Simulation summary

rhombohedral RbSmS2 (R-3m), holes | r2SCAN + spin-orbit coupling | Seebeck coefficient at 600 K (doping 1e+18 per cm³) 646 μV/K | Seebeck coefficient at 600 K (doping 1e+19 per cm³) 449 μV/K | Seebeck coefficient at 600 K (doping 1e+20 per cm³) 263 μV/K | Seebeck coefficient at 600 K (doping 1e+21 per cm³) 124 μV/K
monoclinic LiCrP2O7 (P21) | r2SCAN+U and HSE06 (remark: signs depend on the cell's orientation) | piezoelectric stress coefficient (e34) 0.20 C/m² | piezoelectric stress coefficient (e36) -0.03 C/m²
orthorhombic CuScSnS4 (Imma), absolute temperature 600 K | r2SCAN | cubic forces at classical thermal displacements percent of harmonic 28 | four phonon percent of heat carrying phonons scattering 16 | tunnelling percent of conductivity 14
trigonal SrMg2BiSb (P3m1), electrons | HSE06 + spin-orbit coupling | Seebeck coefficient at 600 K (doping 1e+18 per cm³) -599 μV/K | Seebeck coefficient at 600 K (doping 1e+19 per cm³) -402 μV/K | Seebeck coefficient at 600 K (doping 1e+20 per cm³) -212 μV/K | Seebeck coefficient at 600 K (doping 1e+21 per cm³) -64 μV/K
erniggliite (Tl2SnAs2S6), absolute temperature 300 K | r2SCAN+rVV10 | median speed (heat carriers along the best direction) 1.0 km/s | median lifetime (heat carriers along the best direction) 1.4 ps
rhombohedral Ba2CaB6O12 (R-3c), holes | HSE06 + spin-orbit coupling | Seebeck coefficient at 300 K (doping 1e+18 per cm³) 720 μV/K | Seebeck coefficient at 300 K (doping 1e+19 per cm³) 522 μV/K | Seebeck coefficient at 300 K (doping 1e+20 per cm³) 323 μV/K | Seebeck coefficient at 300 K (doping 1e+21 per cm³) 121 μV/K
orthorhombic NiAuF (Pmn21) | r2SCAN | highest phonon frequency 447 cm-1 | mean phonon frequency 188 cm-1 | Debye temperature of the mean phonon frequency 361 K | widest phonon gap 40 cm-1 | zero point energy 35.0 meV/atom | isochoric specific heat at 298 K 0.250 J/(g K)
trigonal LaScTeO6 (P-31c), absolute temperature 600 K | r2SCAN | median free path (heat carriers) 9.3 nm | median speed (heat carriers) 2.7 km/s | median lifetime (heat carriers) 3.5 ps